Cu2 Mg1 S3 Se1 Sn1 [Cc, #9]
functional: r2SCAN
remark: doubtful: the average over energy may be far from the value at the Fermi level itself, and can even change the other way
density of electronic states g(E) within roughly 0.4 eV on either side of the Fermi level: 0.248 states/eV per atom

C10H22MnN4O16P4 [P-1], at 5 GPa
functional: r²SCAN+rVV10
longest P bond length in the first coordination shell: 1.570 Å
relative volume variation: -12.59 %